Computed values

## Al2PtCo2 (I4/mmm), using the Co2CuAl2 cell parameters
LAK results
density of states within about 0.2 eV of the Fermi level: 0.387 states/eV per atom
spin polarisation near the Fermi level: -19.22 %
largest spin moment on one atom: 1.622 μB

## Te (Pm-3m)
GGA-PBE results
density of states within about 0.2 eV of the Fermi level: 0.572 states/eV per atom
mean Fermi velocity: 15.57 10⁵ m/s

## Ta2CrN3 (Immm)
r2SCAN+rVV10 results
density of states within about 0.2 eV of the Fermi level: 0.419 states/eV per atom
spin polarisation near the Fermi level: 34.83 %
largest spin moment on one atom: 2.932 μB

## CoAs2 (Pnnm), +2% strain along [100], no Poisson relaxation
GGA-PBEsol results
density of states within about 0.2 eV of the Fermi level: 0.367 states/eV per atom